Computed values

When CaV₃Sb₄ (Fmmm) is calculated with DFT-PBEsol, the DOS near EF (about ±0.4 eV) is 0.764 states/eV per atom.
When Nb replacing Ti (NbTi) in Ti₂GeN (P6₃/mmc) (1 in 16) is calculated with DFT-HSE06, the DOS near EF (about ±0.4 eV) is 0.438 states/eV per atom.
We ran DFT-PBEsol on InAlBSb₃ (Imm2) and found that its DOS near EF (about ±0.4 eV) is 0.123 states/eV per atom, its shear modulus (VRH average) is 28.03 GPa, its Young's modulus (Voigt–Reuss–Hill average) is 72.60 GPa, its VRH Poisson's ratio is 0.295, its vL (polycrystal) is 4.238 km/s and its aggregate shear-wave velocity VS is 2.285 km/s.
We ran r2SCAN+SOC on Pb replacing As (PbAs) (5-fold site) in Ca₂Ni₃As₄ (P4mm) (1 in 16) and found that its DOS near EF (about ±0.4 eV) is 0.487 states/eV per atom.